[PET-MAD-S 1.6 (machine-learned potential)] Al8PAs3Sb4 (space group C2), neutral fluorine interstitial defect, 32-atom supercell, elemental reference states: formation energy E_f = -3.3 eV
[MACE-MPA-0 (machine-learned potential)] Y2Ni4ZnAs3 (space group P-4m2), neutral vacant arsenic site (4-fold site), 30-atom supercell, elemental reference states: formation energy E_f = 2.7 eV
[LAK] LiBa3Ta2O9 (space group P-3m1), neutral B interstitial, 30-atom cell, from the pure elements (remark: doubtful: it includes the strain energy of another functional's geometry): formation energy E_f = -3.9 eV
[r2SCAN] MgLa2YCo (space group P4/mmm), neutral Co-on-La antisite, 30-atom cell, from the pure elements: formation energy E_f = 1.8 eV
[r2SCAN] InMnVF6 (space group P312), neutral fluorine self-interstitial, 27-atom supercell, elemental reference states (remark: doubtful: the cells may be in different spin or electronic states, so their differences needn't come from the stated change): formation energy E_f = -3.2 eV
[SevenNet-l3i5 (machine-learned potential)] In2Al3As3Sb2 (space group Imm2), neutral vacant antimony site (next to 4 In), 50-atom supercell, elemental reference states: formation energy E_f = 0.6 eV
[HSE06+D3(BJ)] HfPt4Se10 (space group P-3m1), neutral selenium self-interstitial, 45-atom supercell, elemental reference states (remark: doubtful: it includes the strain energy of another functional's geometry): formation energy E_f = 0.9 eV
[r2SCAN] CdHgZn2Se4 (space group P-42m), neutral vacant mercury site, 32-atom supercell, elemental reference states (remark: doubtful: it includes the strain energy of another functional's geometry): formation energy E_f = 2.3 eV
[BEEF-vdW] Al4NAs3 (space group C2), neutral Al vacancy (next to 4 As), 48-atom cell, from the pure elements (remark: doubtful: it includes the strain energy of another functional's geometry): formation energy E_f = 1.8 eV
[HSE06] La5Ru3Al2 (space group I2_13), neutral aluminum self-interstitial, 40-atom supercell, elemental reference states (remark: doubtful: it includes the strain energy of another functional's geometry): formation energy E_f = 1.9 eV
[r2SCAN] Ba3In4Ge2 (space group C2/m), neutral indium self-interstitial, 27-atom supercell, elemental reference states (remark: doubtful: it includes the strain energy of another functional's geometry): formation energy E_f = 1.6 eV
[r²SCAN+rVV10] CoPd6Zn (space group P4/mmm), neutral oxygen interstitial defect, 32-atom supercell, elemental reference states (remark: doubtful: it includes the strain energy of another functional's geometry): formation energy E_f = 0.3 eV
[HSE06] SnGe13C2 (space group Cm), neutral vacant germanium site (site 13 of 13), 48-atom supercell, elemental reference states (remark: doubtful: it includes the strain energy of another functional's geometry): formation energy E_f = 0.8 eV
[MS1] Ta5WC6 (space group C2/m), neutral vacant tantalum site (site 3 of 3), 36-atom supercell, elemental reference states (remark: doubtful: it includes the strain energy of another functional's geometry): formation energy E_f = 2.9 eV
[TM] SrZnSb2 (space group I4/mmm), neutral vacant strontium site, 40-atom supercell, elemental reference states (remark: doubtful: it includes the strain energy of another functional's geometry): formation energy E_f = 3.4 eV
[r2SCAN] InGa3Al3N7 (space group R3m), neutral gallium-on-aluminum antisite defect (site 3 of 3), 42-atom supercell, elemental reference states: formation energy E_f = 1.8 eV
[SevenNet-l3i5 (machine-learned potential)] HgZn3S3Se (space group R3m), neutral mercury-on-sulfur antisite defect (site 3 of 3), 32-atom supercell, elemental reference states: formation energy E_f = 1.9 eV
[r²SCAN+D3(BJ)] Cu2HfSe3 (space group P2_1/m), neutral copper-on-hafnium antisite defect, 24-atom supercell, elemental reference states: formation energy E_f = 4.5 eV
[r²SCAN+SOC] TaIr2Ga (space group P4/mmm), neutral H interstitial, 32-atom cell, from the pure elements: formation energy E_f = 0.2 eV
[MACE-MPA-0 (machine-learned potential)] CaAuCuGe2 (space group I-4m2), neutral vacant copper site, 25-atom supercell, elemental reference states: formation energy E_f = 0.4 eV
[PBEsol] Pt5Sn (space group Cmmm), neutral vacant platinum site (site 2 of 3), 36-site supercell, μ_Sn at the Sn-rich limit: formation energy E_f = 0.7 eV
[PBEsol] B6P2AsSb3 (space group P3m1), neutral boron-on-antimony antisite defect (site 2 of 3), 48-atom supercell, elemental reference states: formation energy E_f = 1.2 eV
[PBEsol] Rb2ZrBr6 (space group I4/m), neutral argon interstitial defect, 36-atom supercell, elemental reference states: formation energy E_f = 0.9 eV
[PET-OMAD-S (machine-learned potential)] Ag2CdGeS4 (space group I-42m), neutral vacant sulfur site, 32-atom supercell, elemental reference states: formation energy E_f = 1.8 eV
[r²SCAN+D3(BJ)] Sn4S6SeTe (space group P3m1), neutral vacant sulfur site (site 5 of 6), 36-atom supercell, elemental reference states: formation energy E_f = 1.8 eV
[r²SCAN-L] NaH3O2 (space group Pbca), neutral vacant hydrogen site (site 3 of 3), 48-atom supercell, elemental reference states (remark: doubtful: it includes the strain energy of another functional's geometry): formation energy E_f = 2.8 eV
[SCAN+rVV10] Ba2LuSbO6 (space group Fm-3m), neutral He interstitial, 40-atom cell, from the pure elements (remark: doubtful: it includes the strain energy of another functional's geometry): formation energy E_f = 1.6 eV
[r²SCAN+SOC] Ga8P3As3Sb2 (space group Amm2), neutral vacant gallium site (next to 4 As), 32-atom supercell, elemental reference states (remark: doubtful: it includes the strain energy of another functional's geometry): formation energy E_f = 3.4 eV
[SevenNet-0 (machine-learned potential)] Sn3Ge7Si2 (space group Cm), neutral vacant tin site (site 2 of 3), 36-atom supercell, elemental reference states: formation energy E_f = 1.0 eV
[mBEEF] MgRhPdGa (space group F-43m), neutral vacant rhodium site, 32-atom supercell, elemental reference states (remark: doubtful: it includes the strain energy of another functional's geometry): formation energy E_f = 1.2 eV
[TPSS] cotunnite-type CaH2 (space group Pnma), neutral Ca vacancy, 24-atom cell, Ca-rich (remark: doubtful: it includes the strain energy of another functional's geometry): formation energy E_f = 4.2 eV
[HSE06] SiGe (space group R3), neutral hydrogen interstitial defect, 48-site supercell, μ_Si at the Si-rich limit (remark: doubtful: it includes the strain energy of another functional's geometry): formation energy E_f = 1.6 eV